Computed values

At the optB86b-vdW on r2SCAN geometries level, La dissolved in WC (tungsten monocarbide) (P-6m2, hexagonal) (rich limits set by the pure elements or spontaneous vacancies, ignoring other compounds) (remark: the same calculation in r2SCAN missed its lab check; may not be converged with the cell's size; this route is in doubt) shows an equilibrium activation energy for diffusion by the W vacancy mechanism, relative to its most stable site (W-rich limit) of 9.15 eV and an equilibrium Ea for W-vacancy-assisted diffusion from the ground-state site, C-rich of 8.66 eV.